Formula  Space group  Case  Functional  Result
MoPt3Ni3 intermetallic  P63/m  (0001) surface plane, thickness t = 6.4 Å  HSE06  WF 5.30 eV
MnNi2S6  C2/m  sheet, 1 layer  MS1  EA 5.32 eV
zirconium nickel silicide (Zr3Ni4Si2)  P-62m  -  r2SCAN+rVV10  volume 14.6 A^3/atom
perovskite LuGaO3  Pnma  -  HISS  theoretical Eg 6.79 eV